a single Al adatom at an Ta-substituted B-type step of Al(111), with every second edge atom replaced by Ta was studied in RPBE (remark: the same calculation in r2SCAN+rVV10 missed its lab check on metal adatoms; the added element's arrangement is assumed), where its E_ads(step foot) relative to the gas-phase atom (negative = exothermic) equals -3.361 eV.

A defect pair of Hf-site Ta and Hf-site Zr in monoclinic HfO2 (charge +1, atom: Ta with 7 O at 1.94 to 2.21 Å, part of the defect) was studied in HSE06 ΔSCF on r²SCAN geometries (remark: such values missed their lab check, which had only other elements; the frozen core may make Ta's shifts 10 to 20% too large), where its Ta 4f core-level binding energy shift relative to substitutional Ta on the Hf site in charge state +1 equals -0.02 eV.